| Compound | Case | Method | Remark | Shortest pseudocubic lattice parameter [angstrom] | Intermediate-length cell edge in the pseudocubic setting [angstrom] | Longest pseudocubic lattice parameter [angstrom] |
|---|---|---|---|---|---|---|
| O-deficient, N-doped monoclinic HfO$_{2}$ (P21/c), 3.12% of anion sites holding N and 1.56% of O sites empty for charge neutrality | Hf$_{32}$O$_{61}$N$_{2}$ supercell, zero stress | PBEsol | not checked against measurements | 5.106 | 5.173 | 5.276 |
| P42/nmc tetragonal ZrO$_{2}$, Mg on 6.25% of cation sites, compensating O vacancies on 3.12% of O sites | zero stress, one Zr$_{30}$Mg$_{2}$O$_{62}$ special quasirandom structure (SQS) | HSE06 | not checked against measurements | 5.075 | 5.079 | 5.164 |
| La+Nb co-substituted HfO$_{2}$ with the tetragonal P42/nmc structure (cation-site fractions: 12.5% La, 12.5% Nb) | zero stress, one Hf$_{24}$La$_{4}$Nb$_{4}$O$_{64}$ special quasirandom structure (SQS) | r²SCAN | not checked against measurements; the tetragonal cell has distorted in this method | 5.140 | 5.159 | 5.298 |
| silicon-substituted tetragonal HfO$_{2}$ (P42/nmc) with a cation doping level of 12.5% and sequential dopant filling of adjacent cation layers parallel to (100) of the ferroelectric phase | Hf$_{28}$Si$_{4}$O$_{64}$ supercell, zero stress | LDA | not checked against measurements; the tetragonal cell is distorted, and is tetragonal only on average | 4.995 | 5.029 | 5.063 |